Simulation summary

DFT-PBE run on tungsten ditelluride (WTe2), atomically thin sheet, +3% in-plane uniaxial strain perpendicular to the shortest lattice vector, other dimensions fixed finished: electronic density of states near the Fermi level (within about 0.2 eV) = 0.193 states/eV per atom